Compound	Symmetry	Theory	Elastic stiffness c33 [GPa]	Elastic stiffness c44 [GPa]	Voigt-Reuss-Hill Poisson ratio ν_VRH
Hf4Ir3Cu	I4/mmm	DFT (PBEsol)	179.9	68.20	0.387